DFT results

At the PBEsol level, Cr2Ru2N (space group P4/mmm) (remark: doubtful) shows a calculated band gap Eg of 0.00 eV.

According to LDA, the (11-20) surface plane of Na2ClBr (space group R-3m) (d_slab = 8.0 Å) has a calculated band gap Eg of 3.88 eV.

According to optB88-vdW, a sheet of BiSb5Se9 has a calculated band gap Eg of 0.67 eV.

According to PBE0, Sn2SiGe3N8 (space group Pm) has a calculated band gap Eg of 3.57 eV.

According to WC, spinel cadmium aluminum oxide has a calculated band gap Eg of 2.56 eV.

At the LDA level, the (100) surface plane of PdAg3 (space group I4/mmm) (d_slab = 6.2 Å) shows a calculated band gap Eg of 0.00 eV.

According to PBE, the (0001) surface plane of Li2AgGe (space group R-3m) (d_slab = 14.4 Å) has a calculated band gap Eg of 0.00 eV.

In the lab, Ge2Sb2Te5 (amorphous) shows an optical gap of 0.7 eV (approximate). According to revPBE, Ge2Sb2Te5 (GST225) (space group Cm) (remark: doubtful: the gap is so narrow that the bands may be crossed or inverted) has a calculated band gap Eg of 0.10 eV.

At the PBEsol level, the (010) surface plane of TaNbO5 (space group P21/m) (d_slab = 3.8 Å) shows a calculated band gap Eg of 2.76 eV.

According to PBEsol+D3(BJ), the (11-20) surface plane of Cd2AsBr (space group P3m1) (d_slab = 6.7 Å) has a calculated band gap Eg of 1.11 eV.

At the PBE+D3(BJ) level, an atomically thin sheet of W2SSe3 (space group Pmc21) (thickness 1 layer) shows a calculated band gap Eg of 1.67 eV.

At the PBEsol+D3(BJ) level, Mg2ZnHgSeTe3 (space group Aem2) shows a calculated band gap Eg of 1.00 eV.